Computed values

When polar orthorhombic (Pca21) ZrO2 with Ti on 12.5% of the cation sites ((001) film at +2% biaxial strain, one quasi-random Zr28Ti4O64 cell) is calculated with r2SCAN+rVV10 (remark: the polar phase is strongly distorted), the effective coordination number of Ti is 5.4, the average bond length l$_{av}$ of Ti is 1.969 Å, the effective coordination number of Zr is 6.3, the average bond length l$_{av}$ of Zr is 2.137 Å, the effective coordination number of O is 3.1 and the average bond length l$_{av}$ of O is 2.111 Å.
When the reaction Si2H6* → 2 SiH3* on Si-terminated PtSi(011) (axes b < a < c) is calculated with harmonic transition-state theory on RPBE//rev-vdW-DF2 (remark: the reactant is unbound in this method, so this means little), the log₁₀ of the forward rate constant k$_f$ (s⁻¹) at 200 °C is 4.5, the log₁₀ of the forward rate constant k$_f$ (s⁻¹) at 300 °C is 5.8 and the log₁₀ of the forward rate constant k$_f$ (s⁻¹) at 400 °C is 6.7.
When SiF* on Si-terminated IrSi(011) (axis setting b < a < c) (slab cell with a surface area of 1.57 nm²) is calculated with optB88-vdW//rev-vdW-DF2 (remark: not checked against measurements), the integral formation energy per adsorbate at 10.2 nm⁻² coverage, vs. HF(g), SiH$_4$(g) and H$_2$(g) is -1.66 eV.
When the Σ61 (954)[-111] symmetric tilt grain boundary in fcc Ir is calculated with LAK + Landauer transport (remark: the same calculation in r2SCAN missed its lab check), the RA is 0.628 fΩ m², the mean reflection coefficient for electrons is 55.2 % and the area-normalized Landauer conductance is 0.8797 ×10¹⁵ S/m².